First-principles data

1. BiSbSeTe2 (Cm), sheet, 1 layer: r²SCAN+rVV10 computed minimum direct band gap 1.142 eV